Crystal & Space group & System & Functional & Result & measured \\
\hline
Mn$_{5}$Fe(PO$_{4}$)$_{6}$ & P1 & - & r2SCAN+U & electrons per atom (filled shells, O 2p) 5.1; band centre from the valence band top (filled shells, O 2p) -3.79 eV & - \\
VMn$_{2}$Ru & F-43m & - & r2SCAN & permittivity at 633 nm (ε1) 9.5; permittivity at 633 nm (ε2) 28 & - \\
Nb2NiP & P21/m & - & r2SCAN & colour CIELAB (L*) 77; colour CIELAB (a*) 1; colour CIELAB (b*) 1; colour CIELAB (C*) 1 & - \\
Ba$_{5}$As$_{2}$OS & Cmc2$_{1}$ & - & r2SCAN+rVV10 & nearest neighbours (Ba–O) 2.47 Å; nearest neighbours (Ba–S) 3.05 Å; nearest neighbours (Ba–As) 3.35 Å & - \\
Sr$_{2}$PuO$_{4}$ & Pbam & - & r2SCAN & formation energy -3.27 eV per atom & - \\
Tb$_{4}$PtGa$_{12}$ & Im-3m & - & r2SCAN & unscreened plasma energy of free electrons 3.65 eV; lowest plasmon 14.52 eV; plasmonic quality −ε1/ε2 at 633 nm 0.16; sunlight absorbed by an opaque piece 35 %; daylight through a 10 nm film 16 %; mean interband ε2 from 800 to 2500 nm 58 & - \\
Rb$_{3}$La$_{2}$PmSe$_{6}$ & C2/m & - & r2SCAN+rVV10 & hole mass (along a) 0.76 m_e; hole mass (along b) 0.76 m_e; hole mass (normal to the ab plane) 3.5 m_e & - \\
BaSr5Mg6 & Cmmm & - & r2SCAN & absorption of a small sphere in water (400 to 700 nm) 34 μm²/μm³; absorption of a small sphere in water (700 to 1350 nm) 10 μm²/μm³ & - \\
Hf$_{3}$Mn$_{2}$Ga & P4/mmm & - & r2SCAN & field gradient Vzz (Mn) 2.70 ×10²¹ V/m²; field gradient's asymmetry (Mn) 0.00; quadrupole coupling size (Mn) 21.5 MHz; highest NQR line (Mn) 6.46 MHz; field gradient Vzz (Ga) -2.35 ×10²¹ V/m²; field gradient's asymmetry (Ga) 0.00 & - \\
LaWN3 & Ama2 & - & r2SCAN & bulk over shear modulus 1.69; longitudinal sound speed 4.75 km/s; transverse sound speed 2.73 km/s; mean sound speed 3.03 km/s; Debye temperature 354 K; minimum lattice thermal conductivity 0.87 W/(m K) & - \\
CrRhSnO$_{6}$ & P4$_{2}$nm & - & r2SCAN+U & spin polarisation of current 100 % & - \\
Ta$_{2}$Ni$_{9}$Au & P4/mmm & - & r2SCAN & nearest neighbours (Ta–Ni) 2.49 Å; nearest neighbours (Ni–Ni) 2.54 Å; nearest neighbours (Ni–Au) 2.57 Å & - \\
Rh2VGe & Pmmn & - & r2SCAN & largest spin moment within a sphere 1.23 μB & - \\
Cs$_{2}$Mg(SCN)$_{4}$·2H$_{2}$O & C2/c & - & r2SCAN+SOC & valence spin splitting 0.00 meV; valence spin splitting coefficient α 0.00 eV Å; conduction spin splitting 0.00 meV; conduction spin splitting coefficient α 0.00 eV Å & - \\
SrLa$_{2}$ZnO$_{5}$ & I4/mcm & - & HSE06 & calculated least direct gap 5.01 eV; calculated band gap with spin-orbit coupling 4.76 eV & - \\
CdIn$_{2}$Po$_{4}$ & I-4 & - & HSE06 & calculated band gap 0.55 eV & - \\
RbNaTcO$_{4}$ & I-4 & - & r2SCAN shifted to the HSE06 gap & refractive index at 589 nm (across c) 1.65; refractive index at 589 nm (along c) 1.63 & - \\
SrRhGa$_{3}$ & I4mm & - & r2SCAN & interband ε2 (0.5 eV) 58; interband ε2 (0.75 eV) 40; interband ε2 (1 eV) 45; interband ε2 (1.25 eV) 44; interband ε2 (1.5 eV) 30; interband ε2 (2 eV) 12 & - \\
Hf$_{4}$AuIn & P4/mmm & - & r2SCAN & unscreened plasma energy of free electrons 3.07 eV; least unscreened plasma energy over polarisations 3.00 eV; lowest plasmon 14.80 eV; sunlight absorbed by an opaque piece 45 %; daylight through a 10 nm film 18 %; width of hyperbolic range 0.00 eV & - \\
K$_{2}$C$_{2}$O$_{4}$ (dipotassium oxalate) & Pbam & - & r2SCAN shifted to the HSE06 gap & refractive index at long wavelengths 1.57; electronic permittivity 2.45; refractive index at 589 nm 1.58; birefringence at long wavelengths 0.208; birefringence at 589 nm 0.223; Abbe number 56 & - \\
C20H13ClS & P-1 & - & r2SCAN+rVV10 & electron mass (at 22° from a) 1.6 m_e; electron mass (at 8° from [101]) 3.3 m_e; electron mass (at 9° from the normal to the ac plane) 8.2 m_e & - \\
NiPt & Pmmn & - & r2SCAN & magnetic moment 0.64 μB per atom & NiPt (disordered, Fm-3m): saturation moment per atom 0.25 μB (disordered, vibrating sample magnetometer) \\
BaRu2Ge2 & I4/mmm & 99Ru Mössbauer spectrum & r2SCAN & isomer shift against Ru metal (Ru) -0.51 mm/s; quadrupole coupling (Ru) 0.55 mm/s; field gradient Vzz (Ru) 7.07 ×10²¹ V/m²; field gradient's asymmetry (Ru) 0.00 & - \\
La$_{2}$PtZnIn & P2$_{1}$/m & - & r2SCAN & mean Bader charge (La) 1.41 e; mean Bader charge (Pt) -1.44 e; mean Bader charge (Zn) -0.29 e; mean Bader charge (In) -1.09 e & - \\
La3ZrZn4 & P4/mmm & - & r2SCAN & electrons per atom (filled shells, La 5d) 2.7; band centre from the Fermi level (filled shells, La 5d) -1.62 eV; electrons per atom (filled shells, La 4f) 0.2; band centre from the Fermi level (filled shells, La 4f) -0.97 eV; electrons per atom (filled shells, Zr 4d) 3.5; band centre from the Fermi level (filled shells, Zr 4d) -1.61 eV & - \\
Ce$_{5}$UN$_{6}$ & C2/m & - & r2SCAN & formation energy -1.69 eV per atom & - \\
Ag4Ga3Al & C2/m & - & r2SCAN & states at the Fermi level per eV per atom of its element (Ag 4d) 0.057; states at the Fermi level per eV per atom of its element (Ga 4s) 0.12; states at the Fermi level per eV per atom of its element (Ga 4p) 0.34; states at the Fermi level per eV per atom of its element (Al 3p) 0.30 & - \\
Na$_{3}$Pu$_{2}$SbTe$_{6}$ & C2/m & - & r2SCAN+rVV10 & electrons per atom (filled shells, Te 5s) 1.7; band centre from the valence band top (filled shells, Te 5s) -10.40 eV; electrons per atom (filled shells, Te 5p) 4.6; band centre from the valence band top (filled shells, Te 5p) -1.87 eV & - \\
CaMnNiGe$_{2}$ & I-4m2 & - & r2SCAN & magnetic moment 0.00 μB per atom & - \\
Ac$_{4}$Ir$_{2}$Se & R-3m & - & r2SCAN+rVV10 & formation energy -1.11 eV per atom & - \\
SrCaAl$_{2}$Si$_{2}$N$_{6}$ & P1 & - & r2SCAN & mean Bader basin volume (Sr) 16.2 Å³; mean Bader basin volume (Ca) 12.5 Å³; mean Bader basin volume (Al) 3.8 Å³; mean Bader basin volume (Si) 3.3 Å³; mean Bader basin volume (N) 16.9 Å³ & - \\
Nb$_{2}$Pd$_{3}$Se$_{8}$ & Pbam & - & r2SCAN & electrons per atom (filled shells, Pd 4d) 8.9; band centre from the valence band top (filled shells, Pd 4d) -3.01 eV; electrons per atom (filled shells, Nb 4d) 4.0; electrons per atom (filled shells, Se 4p) 4.3; band centre from the valence band top (filled shells, Se 4p) -2.74 eV & - \\